{"compound": "Q³ α-cristobalite SiO2(101) surface (4.9 SiOH nm⁻²)", "system": "band of the symmetric Hf-N stretch of N bonded to two C and Hf (mixed with the rock of CH3 bonded to N; symmetric N-C stretch of CH3 bonded to N; one mode per cell) at the reacting site after the step Mg-O-H* + Hf(NMe2)4 → Mg-O-Hf(NMe2)3* + HNMe2 (earlier: MgCp2 binds at O-H and loses Cp as CpH, then H2O replaces the grafted group's Cp with OH, releasing CpH), simulation cell of 1.6 nm²", "method": "r²SCAN+rVV10", "remark": "the product may have lower forms", "avg. bond length (stretching bonds) [Å]": 2.038, "longitudinal interatomic force constant (Cartesian IFC) of the bond [eV/Å²]": 18.6, "contribution of the assigned motion to the band [%]": 44}